According to mBJ, Ga1 Li2 Te4 Tl1 in I4̄ (+1% uniaxial strain along [001]) has a theoretical band-gap energy of 1.43 eV.

At the N12 level, C2 Ti3 V1 in R3̄m (on the lattice of Ti3TaC2) shows a theoretical band-gap energy of 0.00 eV.